Calculated properties

Formula	System	Functional	Remark	Enthalpy of reaction at 298 K [eV]
reaction Mo(PhMe)2(g) + 14 HCOOH(g) → Mo(s) + 28 CO(g) + 22 H2(g)	-	ωB97M(2) with measured sublimation enthalpies	the same calculation in ωB97M-V missed its lab check	21.09
the reaction Rh(acac)(cod)(g) + 11 (CH3)2NNH2(g) → Rh(s) + 11 CH3NCH2(g) + 11 HCN(g) + 2 CO(g) + 41/2 H2(g)	acac: acetylacetonate, cod: 1,5-cyclooctadiene	ωB97M(2) with measured sublimation enthalpies	the same calculation in ωB97M-V missed its lab check	16.76
reaction Ru(MeCp)2(g) + 5 H2(g) → Ru(s) + 6 C2H4(g)	-	ωB97M(2) with measured sublimation enthalpies	the same calculation in ωB97M-V missed its lab check	2.16
reaction IrH(PF3)4(g) + 23/2 H2(g) → Ir(s) + 4 PH3(g) + 12 HF(g)	-	ωB97M-V with measured sublimation enthalpies	this method missed its lab check	8.37